Calculated properties

| Crystal | Symmetry | Method | MLIP-predicted bulk modulus (Reuss average) at 300 K [GPa] |
|---|---|---|---|
| LaRuGeSi | Cmcm, No. 63 | PET-OMat, Reuss's bound at 300 K (on a structure that the potential relaxed and DFT didn't) | 91 |